{"compound": "CuAl2 (copper dialuminide)", "space_group": "I4/mcm", "system": "W randomly substituted for Al, 18% of Al sites, equivalent to 11.9 per 100 total lattice sites, no thermal vibrations, isotropic average", "method": "r2SCAN + Kubo-Greenwood on PBEsol geometries", "remark": "a cell changed shape, which a film might not allow", "residual resistivity [μΩ cm]": 126, "residual resistivity per defect concentration [μΩ cm per % of sites]": 11}
{"compound": "Mo", "space_group": "Im-3m", "system": "randomly placed Zn atoms on Mo sites, 6.0 per 100 lattice sites, atoms at rest, averaged over directions", "method": "r2SCAN + Kubo-Greenwood on PBEsol geometries", "residual resistivity [μΩ cm]": 36.8, "residual resistivity per defect concentration [μΩ cm per % of sites]": 6.1}